DFT results

rhombohedral HfTaC2 in R-3m / DFT (PBE) / average volume per atom 12 Å3/atom
monoclinic Sc5AlN6 in C2/m, (001) in-plane biaxial strain of +2% / DFT (PBE) / lattice parameter a 10.12 Å / lattice constant b 4.559 Å / lattice constant c 6.251 Å / volumetric mass density 4.096 g/cc / average nearest-neighbour interatomic distance 2.181 Å / shortest Sc–X distance (X in the first shell) 2.187 Å
orthorhombic Fe2MnNi9 in Cmmm / DFT (PBEsol) / net magnetic moment μ 1.2 μB per atom
tetragonal Sc3V3Tl2C2 in P-4m2, (110) in-plane biaxial strain of -1% / DFT (PBE) / average volume per atom 16 Å3/atom
wurtzite AlN / PBEsol0 / calculated band gap Eg 6.2 eV [expt.: band gap = 6.2 eV (wurtzite, 298 K)]
NbMoN2 in P-3m1, +3% shear strain between [1-100] and [0001] / LDA (VWN) / calculated band gap Eg 0.0 eV
columbite-type SnO2 / DFT (r2SCAN) / electron effective mass m* 0.21 m_e [expt.: SnO2 (P42/mnm): electron mass = 0.3 m_e (density-of-states)]
Ca2CoReO6 in I4/m / PBE+U (remark: doubtful) / maximum atom-resolved spin moment 2.594 μ_B
cubic Cs2SnBr6 in Fm-3m, using the Cs2SnI6 cell parameters / DFT (LDA) / Poisson's ratio (Hill) 0.095 / longitudinal sound velocity vl (polycrystalline) 1.175 km/s / polycrystalline transverse sound velocity 0.786 km/s / Debye temperature from elastic constants 74.87 K
YAg2 in P6/mmm, on the lattice of YGa2 / DFT (r2SCAN) (remark: without LO-TO splitting) / maximum zone-center phonon frequency (no LO-TO splitting) 307 cm⁻¹
tetragonal TiWO5 in I4mm / DFT (PBEsol) (remark: doubtful) / electron effective mass m* 0.37 m_e
β-LiAl in Fd-3m, -1% biaxial strain in the (111) plane / DFT (PBE) / calculated band gap Eg 0.0 eV [expt.: unstrained LiAl (NaTl type, Fd-3m): band gap = 0 eV (metallic, no gap)]